Simulation summary

| formula | case | functional | remark | initial-state contribution to the defect-induced Ga 2p binding-energy shift ΔE<sub>B</sub>, averaged over 3 atoms 3.2 Å from the defect center (algebraically higher of 2 distinct shifts at that distance) [eV] | defect-induced initial-state Ga 2p binding-energy shift for one atom 3.3 Å from the defect center (lower-valued of 2 site types at that distance) [eV] | initial-state Ga 2p core-level shift (CLS) in binding energy due to the defect for a single atom at 3.3 Å from its centre (higher in value of 2 inequivalent sites there) [eV] | initial-state O 1s XPS shift produced by the defect at a single atomic site 3.5 Å from its center [eV] | initial-state N 1s XPS shift produced by the defect at a single atomic site 3.6 Å from its center [eV] | initial-state O 1s XPS shift produced by the defect at a single atomic site 3.7 Å from its center [eV] |
|---|---|---|---|---|---|---|---|---|---|
| GaN capped with SiO<sub>2</sub> on its polar surfaces | Ga dangling bond (backed by three N) with Si in place of the Ga (charge +2; 1.3 Å into the GaN from the interface at the Ga face (0001) of GaN; nearest its centre are Si at 0.0 Å, N at 1.7 Å and N at 1.7 Å) in a stack | PBEsol on HSE06 geometries | atoms' shifts narrowly missed their lab check; one small model of the interface | 1.13 | 1.06 | 1.25 | 1.23 | 0.84 | 0.92 |